Computed values

* Mg4Co (C2/c), Fe(Co) defect, 1 of 6 replaced: WC density of states within about 0.4 eV of the Fermi level 0.573 states/eV per atom, spin polarisation near the Fermi level -34.50 %, net spin moment of the cell 6.564 μB, largest spin moment on one atom 2.249 μB
* ordered W0.5Mo0.5Ge0.5Si1.5 (Cmcm): hybrid DFT (HSE06) density of states within about 0.4 eV of the Fermi level 0.068 states/eV per atom
* Ta4CoNi (Cmme): SOGGA11 density of states within about 0.4 eV of the Fermi level 0.925 states/eV per atom
* Mg2Pd4In3 (P-3m1): r2SCAN+SOC density of states within about 0.4 eV of the Fermi level 0.355 states/eV per atom
* Sr3PdP4 (Immm), Ca(Sr) defect (8-fold site), 1 of 12 replaced: r2SCAN+SOC density of states within about 0.4 eV of the Fermi level 0.257 states/eV per atom
* Ag4Cu5 (P3m1), Mg(Ag) defect (site 2 of 4), 3.57% Mg-doped: DFT (r2SCAN) density of states within about 0.4 eV of the Fermi level 0.284 states/eV per atom
* Y6Al2O (Fm-3m), Ge substituting for Al, 25% Ge: hybrid DFT (HSE06) density of states within about 0.4 eV of the Fermi level 0.788 states/eV per atom
* YScHf2P4 (P2/m), As(P) defect (next to 3 Hf, 1 Sc and 2 Y), 1 of 16 replaced: DFT (r2SCAN) density of states within about 0.4 eV of the Fermi level 0.324 states/eV per atom